First-principles data

With DFT-PBEsol, we obtain for the band of the Si-Si stretch of SiH3 bonded to Si (mixed with the motion of the slab's own bonds; one mode per cell) at the reacting site after the step SiH3CH3(g) → SiH3* + CH3* (at the two atoms of one dimer (bare Si and bare Si)) on Si(001)-(2×1) surface terminated with hydrogen except at the reaction site (2.4 nm² supercell) (remark: not checked against measurements; the product may have lower forms) an integrated IR absorption intensity per cell, polarised along the surface normal of 0.3 km/mol.
Calculations on the band of the O-H stretch of hydrogen-bonded OH bonded to Si (the lower in wavenumber of 2 such; one mode per cell) at the reacting site after the step (O)2Hf(NEtMe)2* + H2O → (O)2Hf(NEtMe)(OH)* + HNEtMe (earlier: Hf(NEtMe)4 binds at O-H and loses NEtMe as HNEtMe, then the grafted group loses NEtMe as HNEtMe to another O-H) on SiO2 (amorphous, surface OH: 4.1 nm⁻²) (1.5 nm² supercell) with DFT-PBEsol (remark: not checked against measurements; one small patch, and a learned potential made the glass; the product may have lower forms) yield an integrated IR absorption intensity per cell, polarised along the surface normal of 0.1 km/mol.
Calculations on the band of the C-H stretch of CH3 bonded to N (one mode per cell) at the reacting site after the step N-Hf(NH2)(NEtMe)2* + NH3 → N-Hf(NH2)2(NEtMe)* + HNEtMe (earlier: Hf(NEtMe)4 binds at N-H and loses NEtMe as HNEtMe, then NH3 replaces the grafted group's NEtMe with NH2, releasing HNEtMe) on β-Si3N4(0001) with surface densities of 6.0 nm⁻² for NH2 and 6.0 nm⁻² for NH (1.5 nm² supercell) with rev-vdW-DF2 (remark: not checked against measurements; the product may have lower forms) yield an integrated IR absorption intensity per cell, polarised along the surface normal of 54 km/mol.
Calculations on the band of the Hf-Cl stretch of Cl bonded to Hf (mixed with the antisymmetric Hf-O stretch of OH bonded to two Hf; Hf-O stretch of OH bonded to two Hf; 2 modes per cell) at the reacting site before the step O-H* + O-HfCl3* → (O)2HfCl2* + HCl (earlier: HfCl4 binds at O-H and loses Cl as HCl) on HfO2 (amorphous, surface OH: 6.7 nm⁻²) (1.2 nm² supercell) with r²SCAN+rVV10 (remark: not checked against measurements; one small patch, and a learned potential made the glass; less sure, as it couples to atoms that were held) yield an integrated IR absorption intensity per cell, polarised along the surface normal of 29 km/mol.
With DFT-PBEsol, we obtain for the band of the Ir-H stretch of IrH bonded to 9 Ir and Si (one mode per cell) at the reacting site after the step SiH2Cl* → SiH2* + Cl* (earlier: SiH2Cl2 dissociates at its bond to Cl) on uncovered (111) face of iridium (1.0 nm² supercell) (remark: not checked against measurements; one H had left the Si atom beforehand, which the equation doesn't show; the product may have lower forms) an integrated IR absorption intensity per cell, polarised along the surface normal of 0.5 km/mol.
Calculations on the band of the Ga-O stretch of OH bonded to Ga and Mo (one mode per cell) at the reacting site before the step O-MoO2Cl* + H2O → O-MoO2(OH)* + HCl (earlier: MoO2Cl2 binds at O-H and loses Cl as HCl) on amorphous InGaZnO4 with 6.9 OH per nm² (1.2 nm² cell) with r²SCAN+rVV10 (remark: not checked against measurements; one small patch, and a learned potential made the glass) yield an integrated IR absorption intensity per cell, polarised along the surface normal of 20 km/mol.
With DFT-PBEsol, we obtain for the band of the symmetric Al-O stretch of OH bonded to two Al and Ru (mixed with the Al-O stretch of O bonded to two Al and Ru; one mode per cell) at the reacting site after the step O-H* + RuCp2 → O-Ru(C5H5)* + CpH on hydroxylated α-Al2O3(0001), with 15.3 bridging OH per nm² (1.4 nm² cell) (remark: not checked against measurements; the product may have lower forms; less sure, as it couples to atoms that were held; rough, from few k-points) an in-plane IR intensity per cell (x + y) of 200 km/mol.
Calculations on the band of the skeletal bend at Si bonded to three C and O (mixed with the antisymmetric Ga-O stretch of O bonded to two Ga and Si; skeletal bend at N bonded to two C and two Ga; one mode per cell) at the reacting site after the step SiMe3(NMe2) → SiMe3* + NMe2* on clean β-Ga2O3(010) surface (1.4 nm² supercell) with DFT-PBEsol (remark: not checked against measurements; the product may have lower forms; rough, from few k-points) yield an in-plane IR intensity per cell (x + y) of 130 km/mol.